Simulation summary

With PBE, we obtain for a bismuth atom occupying a tellurium lattice site (Bi_Te) in TaMoSe₃Te (P3m1) (site fraction 1/4) (remark: doubtful: it includes the strain energy of another functional's geometry) a substitution energy of 0.66 eV.
With rev-vdW-DF2, we obtain for As substituting for Se (site 1 of 4) in W2MoReSe8 (Pmm2) (1 in 16) a substitution energy of 1.10 eV.
With r2SCAN, we obtain for As substituting for Se (site 2 of 4) in NbW3Se8 (P-6m2) (1 in 24) (remark: doubtful: it includes the strain energy of another functional's geometry) a substitution energy of 1.58 eV.
With PET-OMat-S (machine-learned potential), we obtain for a vanadium atom occupying a titanium lattice site in ZrTi₂N₃ (I4/mmm) (site fraction 1/10) a substitution energy of 1.55 eV.
Calculations on a cadmium atom occupying a magnesium lattice site (Cd_Mg) in MgHfB₄ (Pmmm) (site fraction 1/4) with r2SCAN+rVV10 (remark: doubtful: it includes the strain energy of another functional's geometry) yield a substitution energy of 2.49 eV.
Calculations on a tellurium atom occupying a chlorine lattice site (Te_Cl) in monoclinic KO₃Cl (P2₁/m) (site fraction 1/8) with PBEsol yield a substitution energy of -0.88 eV.
Calculations on Ti substituting for Sc in ScNb3Re2 (Cm) (1 in 6) with PET-OMat-S (machine-learned potential) yield a substitution energy of 0.34 eV.
With PW91, we obtain for a bismuth atom occupying an arsenic lattice site (Bi_As) (next to 4 Ga) in Ga₃AlAs₄ (Amm2) (site fraction 1/16) (remark: doubtful: it includes the strain energy of another functional's geometry) a substitution energy of 1.16 eV.
Calculations on an indium atom occupying a zinc lattice site (In_Zn) in MgZnO₂ (R3̄m) (+1% biaxial strain in the (0001) plane (cubic {111}), 1 in 7 substituted) with MACE-MPA-0 (machine-learned potential) yield a substitution energy of 1.09 eV.
Calculations on a carbon atom occupying a nitrogen lattice site (C_N) in Zr₂AlN (P6₃/mmc) (site fraction 1/8) with LDA (remark: doubtful: it includes the strain energy of another functional's geometry) yield a substitution energy of 2.58 eV.
With PBE, we obtain for an arsenic atom occupying a sulfur lattice site (As_S) in α-MnS (site fraction 1/16) (remark: not the ground state) a substitution energy of 0.92 eV.
With PBEsol, we obtain for a cadmium atom occupying a magnesium lattice site (Cd_Mg) (next to 1 S and 3 Se) in Mg₃SSeTe (P3m1) (site fraction 1/12) a substitution energy of 1.37 eV.
Calculations on a nitrogen atom occupying an oxygen lattice site (N_O) (site 3 of 6) in CuZnO₂ (P3m1) (site fraction 1/18) with vdW-DF2 (remark: doubtful: it includes the strain energy of another functional's geometry) yield a substitution energy of 4.04 eV.
With PBEsol, we obtain for N substituting for C in Nb2SC MAX phase (P63/mmc) (1 in 8) a substitution energy of -0.57 eV.
Calculations on Te substituting for I in K3ClI2 (P-3m1) (1 in 8) with PBEsol yield a substitution energy of 2.78 eV.
Calculations on a mercury atom occupying a zinc lattice site (Hg_Zn) in ZnCdTe₂ (P4̄m2) (site fraction 1/8) with PET-OMAD-S (machine-learned potential) yield a substitution energy of 0.52 eV.
Calculations on a germanium atom occupying an aluminum lattice site (Ge_Al) (site 2 of 2) in In₄Al₂N₅P (Cm) (site fraction 1/4) with PET-OMAD-S (machine-learned potential) yield a substitution energy of 2.40 eV.
Calculations on an antimony atom occupying a mercury lattice site (Sb_Hg) (site 2 of 3) in HgS (P6₃mc) (site fraction 1/18) with PET-OMAD-S (machine-learned potential) yield a substitution energy of 0.71 eV.
Calculations on a titanium atom occupying a hafnium lattice site (Ti_Hf) (site 1 of 2) in Hf₂MoSiC₄ (P3m1) (site fraction 1/8) with PBEsol yield a substitution energy of -0.09 eV.
Calculations on As substituting for Ge (site 1 of 3) in Ge3Si (P-6m2) (1 in 24) with AM05 yield a substitution energy of 0.32 eV.
Calculations on a ruthenium atom occupying a niobium lattice site (Ru_Nb) (site 2 of 2) in NaLiNb₂O₆ (R3) (site fraction 1/8) with MACE-MPA-0 (machine-learned potential) yield a substitution energy of 6.67 eV.
With r2SCAN+rVV10, we obtain for an antimony atom occupying a tungsten lattice site (Sb_W) in WMoS₂Se₂ (P6̄m2) (site fraction 1/4) (remark: doubtful: it includes the strain energy of another functional's geometry) a substitution energy of 4.84 eV.
With MACE-MPA-0 (machine-learned potential), we obtain for a nitrogen atom occupying an oxygen lattice site (N_O) (site 1 of 3) in Ta₂O₅ (Pbam) (site fraction 1/20) a substitution energy of 4.85 eV.
With PET-OMAD-S (machine-learned potential), we obtain for a copper atom occupying a lithium lattice site (Cu_Li) in LiHg₃ (P6₃/mmc) (biaxial ε∥ = +1.2% on (0001), doping level 1/6) a substitution energy of 1.70 eV.